We ran r2SCAN ΔSCF on an In atom (with a share of the trapped electrons; neighbours O at 2.07, 2.07, 2.23 and 2.47 Å; nearest metal In at 2.84 Å; 1.63 Å from the defect) at an O vacancy with one H 2.1 Å away (charge -1; as H on metal; the missing O was bonded to 3 In; the metals nearest to the vacant site are In at 1.6 Å, In at 1.8 Å, In at 2.1 Å, In at 3.6 Å and In at 3.8 Å) in amorphous In2O3 (remark: not checked against measurements; a learned potential made the glass; it may ionize in a larger cell; metals trap two of the electrons, and in HSE06 such forms are almost never as stable as charge +1; without the cell's charged background, about 0.2 eV higher per unit of positive charge) and found that its In 3d chemical shift in binding energy, referenced to the average of all In sites in the defect-free film is -0.44 eV.
We ran HSE06 ΔSCF on r2SCAN geometries on an In atom (with a share of the trapped electrons; neighbours O at 2.14, 2.18, 2.21 and 2.33 Å; nearest metal In at 2.94 Å; 1.91 Å from the defect) at an O vacancy (charge 0; the missing O was bonded to 2 In and 1 Zn; nearest metals In at 1.5 Å, In at 1.9 Å, Zn at 2.1 Å, Zn at 3.6 Å and In at 3.6 Å) in amorphous In-Zn-O with In:Zn = 2:1 (remark: not checked against measurements; a learned potential made the glass; includes a lasting rearrangement of the glass) and found that its In 3d chemical shift in binding energy, referenced to the average of all In sites in the defect-free film is -0.51 eV.
We ran HSE06 ΔSCF on r2SCAN geometries on an In atom (neighbours O at 2.17, 2.19, 2.20, 2.24 and 2.26 Å; H at 1.87 Å; nearest metal Ga at 3.15 Å; 1.87 Å from the defect) at an O vacancy with one H 2.2 Å away (charge -1; as H on metal; the missing O was bonded to 1 In and 2 Ga; the metals nearest to the vacant site are Ga at 1.0 Å, Ga at 1.8 Å, In at 2.7 Å, In at 3.0 Å and Zn at 3.4 Å) in a-In–Ga–Zn–O with cation ratio In:Ga:Zn = 2:1:1 (remark: not checked against measurements; a learned potential made the glass; metals trap two of the electrons, and in HSE06 such forms are almost never as stable as charge +1; without the cell's charged background, about 0.2 eV higher per unit of positive charge) and found that its In 3d chemical shift in binding energy, referenced to the average of all In sites in the defect-free film is -0.10 eV.
When an In atom (with a share of the trapped electrons; neighbours O at 2.11, 2.12 and 2.12 Å; nearest metal In at 2.80 Å; 1.77 Å from the defect) at an O vacancy with one H 3.6 Å away (charge -1; as H on metal; the missing O was bonded to 2 In and 2 Zn; the metals nearest to the vacant site are In at 1.8 Å, In at 2.1 Å, Zn at 2.3 Å, Zn at 2.4 Å and In at 3.5 Å) in a-In–Ga–Zn–O with cation ratio In:Ga:Zn = 1:1:4 is calculated with r2SCAN ΔSCF (remark: not checked against measurements; a learned potential made the glass; it may ionize in a larger cell; metals trap two of the electrons, and in HSE06 such forms are almost never as stable as charge +1; without the cell's charged background, about 0.2 eV higher per unit of positive charge), the In 3d chemical shift in binding energy, referenced to the average of all In sites in the defect-free film is -0.85 eV.
When the metal atom (of those within 4 Å) whose 1s level changes most at an O vacancy (charge +2) in a-In–Ga–Zn–O with cation ratio In:Ga:Zn = 4:1:1 is calculated with r2SCAN ΔSCF (remark: not checked against measurements; a learned potential made the glass; without the cell's charged background, about 0.2 eV higher per unit of positive charge; most sites include a lasting rearrangement of the glass), the mean In 3d core-level binding-energy shift over 22 In sites (relative to the In mean in the defect-free film) is 0.42 eV, the In 3d CLS (min. of 22 In sites, site BE minus average In BE in the defect-free film) is -0.64 eV and the In 3d BE shift vs. the defect-free film's In mean (highest of 22 sites occupied by In) is 0.89 eV.
We ran PBEsol ΔSCF on r2SCAN geometries on C on P's site next to Si on In's site in zinc-blende InP (F-43m) (charge 0, atom: In with 1 C at 2.30 Å and 3 P at 2.59 to 2.63 Å, 2.3 Å from the defect) (remark: such values missed their lab check, which had only other elements; one k-point can split like atoms by about 0.3 eV) and found that its In 3d XPS chemical shift relative to the defect-free host is -0.04 eV.
We ran HSE06 ΔSCF on r2SCAN geometries on an In atom (with a share of the trapped electrons; neighbours O at 2.15, 2.19, 2.20 and 2.57 Å; nearest metal In at 2.93 Å; 1.46 Å from the defect) at an O vacancy (charge 0; the missing O was bonded to 2 In and 1 Ga; nearest metals In at 1.5 Å, In at 2.0 Å, Ga at 2.1 Å, Ga at 3.2 Å and Zn at 3.4 Å) in a-In–Ga–Zn–O with cation ratio In:Ga:Zn = 2:1:2 (remark: not checked against measurements; a learned potential made the glass) and found that its In 3d chemical shift in binding energy, referenced to the average of all In sites in the defect-free film is -0.30 eV.
We ran r2SCAN ΔSCF on an In atom (with a share of the trapped electrons; neighbours O at 2.10, 2.24 and 2.28 Å; nearest metal Ga at 2.63 Å; 2.55 Å from the defect) at interstitial H (charge -1; as a hydroxyl; nearest metals In at 2.6 Å, In at 2.6 Å, In at 2.6 Å, Ga at 2.8 Å and In at 2.9 Å) in amorphous In-Ga-O with In:Ga = 2:1 (remark: not checked against measurements; a learned potential made the glass; it may ionize in a larger cell; metals trap two of the electrons, and in HSE06 such forms are almost never as stable as charge +1; without the cell's charged background, about 0.2 eV higher per unit of positive charge) and found that its In 3d chemical shift in binding energy, referenced to the average of all In sites in the defect-free film is -0.25 eV.
We ran HSE06 ΔSCF on r2SCAN geometries on an In atom (with a share of the trapped electrons; neighbours O at 2.14, 2.15, 2.26 and 2.42 Å; nearest metal In at 2.84 Å; 2.02 Å from the defect) at an O vacancy holding one H (charge -1; as H on metal; the missing O was bonded to 3 In and 1 Zn; nearest metals In at 1.6 Å, In at 2.0 Å, Zn at 2.3 Å, In at 2.7 Å and In at 3.6 Å) in amorphous In-Zn oxide (In:Zn = 1:3) (remark: not checked against measurements; a learned potential made the glass; it may ionize in a larger cell; metals trap two of the electrons, and in HSE06 such forms are almost never as stable as charge +1; without the cell's charged background, about 0.2 eV higher per unit of positive charge) and found that its In 3d chemical shift in binding energy, referenced to the average of all In sites in the defect-free film is -0.63 eV.
We ran r2SCAN ΔSCF on an In atom (with a share of the trapped electrons; neighbours O at 2.17, 2.18, 2.18 and 2.24 Å; nearest metal Ga at 3.09 Å; 1.96 Å from the defect) at an O vacancy (charge 0; the missing O was bonded to 3 In and 1 Ga; nearest metals Ga at 1.5 Å, In at 2.0 Å, In at 2.4 Å, In at 2.5 Å and Ga at 3.5 Å) in amorphous In-Ga oxide (In:Ga = 1:1) (remark: not checked against measurements; a learned potential made the glass) and found that its In 3d chemical shift in binding energy, referenced to the average of all In sites in the defect-free film is -0.34 eV.
We ran HSE06 ΔSCF on an In atom (bonded to 4 O at 2.02 to 2.10 Å; 3.0 Å from the defect's centre; 5.4 Å into the amorphous InGa3Zn2O8 from the interface) at an O vacancy with added 2 H (charge +2; 5.9 Å into the amorphous InGa3Zn2O8 from the interface) in a stack of amorphous HfO2 on amorphous InGa3Zn2O8 (remark: atoms' shifts narrowly missed their lab check; one small model of the interface; includes a wider rearrangement of the stack; atoms move off their sites; the passivant doesn't stay bonded at the defect) and found that its defect-induced shift in the In 3d binding energy of the same atom is 0.31 eV.
When an In atom (neighbours O at 2.08, 2.12, 2.25 and 2.27 Å; H at 1.75 Å; nearest metal Ga at 3.28 Å; 1.75 Å from the defect) at an O vacancy with one H 2.9 Å away (charge -1; as H on metal; the missing O was bonded to 1 In and 2 Ga; the metals nearest to the vacant site are Ga at 1.4 Å, Ga at 1.6 Å, In at 2.2 Å, Ga at 2.8 Å and Ga at 3.5 Å) in amorphous In-Ga-Zn oxide (In:Ga:Zn = 2:3:1) is calculated with LAK ΔSCF on r2SCAN geometries (remark: not checked against measurements; a learned potential made the glass; metals trap two of the electrons, and in HSE06 such forms are almost never as stable as charge +1; without the cell's charged background, about 0.2 eV higher per unit of positive charge), the In 3d chemical shift in binding energy, referenced to the average of all In sites in the defect-free film is -0.09 eV.
When an In atom (with a share of the trapped electrons; neighbours O at 2.13, 2.20, 2.29 and 2.32 Å; nearest metal Ga at 2.86 Å; 1.69 Å from the defect) at an O vacancy (charge 0; the missing O was bonded to 1 In and 2 Ga; nearest metals Ga at 1.4 Å, In at 1.7 Å, Ga at 2.6 Å, Ga at 3.5 Å and Ga at 3.5 Å) in amorphous In-Ga oxide (In:Ga = 1:5) is calculated with HSE06 ΔSCF on r2SCAN geometries (remark: not checked against measurements; a learned potential made the glass; includes a lasting rearrangement of the glass), the In 3d chemical shift in binding energy, referenced to the average of all In sites in the defect-free film is -0.73 eV.
When an In atom (neighbours O at 2.11, 2.14, 2.18, 2.18, 2.43 and 2.58 Å; nearest metal Zn at 3.20 Å; 2.19 Å from the defect) at an O vacancy (charge +2; the missing O was bonded to 3 In and 1 Zn; nearest metals In at 2.2 Å, Zn at 2.4 Å, In at 2.4 Å, In at 2.5 Å and Zn at 2.8 Å) in amorphous In-Ga-Zn oxide (In:Ga:Zn = 2:1:3) is calculated with HSE06 ΔSCF on r2SCAN geometries (remark: not checked against measurements; a learned potential made the glass; without the cell's charged background, about 0.2 eV higher per unit of positive charge), the In 3d chemical shift in binding energy, referenced to the average of all In sites in the defect-free film is 0.63 eV.
We ran r2SCAN ΔSCF on HSE06 geometries on an In atom (bonded to 6 O at 2.03 to 2.27 Å; bonded to the added O; 4.6 Å into the amorphous InGaZnO4 from the interface) at interstitial O (charge -2; 3.6 Å into the amorphous InGaZnO4 from the interface) in a stack of amorphous SiO2 film on amorphous InGaZnO4 (remark: atoms' shifts narrowly missed their lab check; one small model of the interface; includes a wider rearrangement of the stack) and found that its core-level shift (CLS) of In 3d from its mean binding energy inside the pristine (defect-free) amorphous InGaZnO4 is -1.01 eV.
We ran LAK ΔSCF on r2SCAN geometries on an In atom (with a share of the trapped electrons; neighbours O at 2.19, 2.22, 2.23 and 2.23 Å; nearest metal Zn at 3.05 Å; 2.12 Å from the defect) at an O vacancy (charge 0; the missing O was bonded to 1 In and 3 Zn; nearest metals In at 2.1 Å, Zn at 2.2 Å, Zn at 2.5 Å, Zn at 2.7 Å and Zn at 3.1 Å) in amorphous In-Zn-O with In:Zn = 1:5 (remark: not checked against measurements; a learned potential made the glass; it may ionize in a larger cell) and found that its In 3d chemical shift in binding energy, referenced to the average of all In sites in the defect-free film is -1.03 eV.